Simulation summary

With DFT-r2SCAN, we obtain for Pb5Sn3O12 [P1] ((001) in-plane biaxial strain of +0.5%) a longest O bond length in the first coordination shell of 2.361 angstrom and an out-of-plane strain normal to (001) of -0.392 %.

With DFT-r2SCAN, we obtain for Ta6O [C2/m] (under an applied pressure of 20 GPa) a longest O bond length in the first coordination shell of 2.201 angstrom and a ΔV/V of -7.253 %.

With DFT-r2SCAN, we obtain for BiPO4 [Cmcm] (under an applied pressure of 2 GPa) a longest O bond length in the first coordination shell of 1.548 angstrom and a ΔV/V of -2.326 %.

Calculations on dehydroxylated pyrophyllite (Al2Si4O11) ((001) in-plane biaxial strain of +2.25%) with r²SCAN+D3(BJ) yield a longest O bond length in the first coordination shell of 1.968 angstrom and an out-of-plane strain normal to (001) of -0.476 %.

With DFT-r2SCAN, we obtain for Ca2MgO3 [Immm] (at 4.5 GPa) a longest O bond length in the first coordination shell of 2.387 angstrom and a ΔV/V of -3.256 %.

Calculations on Ca3GeO [Imma] with DFT-HSE06 yield a longest O bond length in the first coordination shell of 2.369 angstrom.

With DFT-HSE06, we obtain for fergusonite NbLuO4 ((001) in-plane biaxial strain of +2%) a longest O bond length in the first coordination shell of 1.886 angstrom and an out-of-plane strain normal to (001) of -1.923 %.

With DFT-r2SCAN, we obtain for SrO2 [C2/c] ((001) in-plane biaxial strain of -2.25%) a longest O bond length in the first coordination shell of 1.497 angstrom and an out-of-plane strain normal to (001) of 1.863 %.

With r²SCAN+rVV10, we obtain for MoO2I2 [C2/c] a longest O bond length in the first coordination shell of 1.882 angstrom.

With DFT-r2SCAN, we obtain for MgSiO3 [C2/m] ((001) in-plane biaxial strain of +1.6%) a longest O bond length in the first coordination shell of 1.710 angstrom and an out-of-plane strain normal to (001) of -0.528 %.

With DFT-r2SCAN, we obtain for monoclinic BiBaO3 [C2/m] ((001) in-plane biaxial strain of -1%) a longest O bond length in the first coordination shell of 2.295 angstrom and an out-of-plane strain normal to (001) of 0.934 %.

With DFT-r2SCAN, we obtain for orthorhombic InLaO3 (-0.75% uniaxial deformation along [100]) a longest O bond length in the first coordination shell of 2.499 angstrom and a strain averaged over the two transverse directions of 0.268 %.